DFT results

DFT-r2SCAN gives an In atom (bonded to 5 O; 2.84 Å from the defect) at interstitial H (charge -1; as a hydroxyl; nearest metals Zn at 2.5 Å, In at 2.6 Å, In at 2.8 Å, In at 2.9 Å and In at 2.9 Å) in amorphous In-Zn-O with In:Zn = 5:1 (remark: not checked against measurements; a learned potential made the glass; it may ionize in a larger cell; metals trap two of the electrons, and in HSE06 such forms are almost never as stable as charge +1; includes a lasting rearrangement of the glass; without the cell's charged background, about 0.2 eV higher per unit of positive charge; with the core hole its sign may differ) an initial-state In 1s binding energy relative to the average for indium in the defect-free film of 0.33 eV and an initial-state In 1s core-level binding energy shift relative to the same atom in the defect-free structure of 0.24 eV. DFT-r2SCAN gives an In atom (bonded to 6 O; 2.55 Å from the defect) at interstitial H (charge -1; as a hydroxyl; nearest metals In at 2.3 Å, In at 2.6 Å, In at 2.7 Å, In at 2.8 Å and In at 3.0 Å) in amorphous form of In2O3 (remark: not checked against measurements; a learned potential made the glass; it may ionize in a larger cell; metals trap two of the electrons, and in HSE06 such forms are almost never as stable as charge +1; includes a lasting rearrangement of the glass; without the cell's charged background, about 0.2 eV higher per unit of positive charge; with the core hole its sign may differ) an initial-state In 1s binding energy relative to the average for indium in the defect-free film of -0.20 eV and an initial-state In 1s core-level binding energy shift relative to the same atom in the defect-free structure of 0.21 eV. DFT-r2SCAN predicts that an In atom (bonded to 5 O; to 6 O without the defect; 3.34 Å from the defect) at an O vacancy holding one H (charge -1; as H on metal; the missing O was bonded to 3 In and 1 Ga; nearest metals In at 1.8 Å, In at 2.4 Å, Ga at 2.6 Å, In at 3.5 Å and In at 3.6 Å) in amorphous In-Ga-Zn-O (In:Ga:Zn = 2:1:1) (remark: not checked against measurements; a learned potential made the glass; it may ionize in a larger cell; metals trap two of the electrons, and in HSE06 such forms are almost never as stable as charge +1; includes a lasting rearrangement of the glass; without the cell's charged background, about 0.2 eV higher per unit of positive charge; with the core hole its sign may differ) has an initial-state In 1s binding energy relative to the average for indium in the defect-free film of -0.07 eV and an initial-state In 1s core-level binding energy shift relative to the same atom in the defect-free structure of 0.18 eV. DFT-r2SCAN predicts that an In atom (bonded to 5 O; 3.00 Å from the defect) at interstitial H (charge -1; as H on metal; nearest metals Ga at 1.5 Å, Zn at 2.7 Å, Ga at 2.8 Å, Ga at 3.0 Å and In at 3.0 Å) in a-InGaZnO4 at a low density of 5.24 g/cm³ (remark: not checked against measurements; a learned potential made the glass; usually not the lowest form at this charge; without the cell's charged background, about 0.2 eV higher per unit of positive charge; with the core hole its sign may differ) has an initial-state In 1s binding energy relative to the average for indium in the defect-free film of 0.37 eV and an initial-state In 1s core-level binding energy shift relative to the same atom in the defect-free structure of 0.41 eV.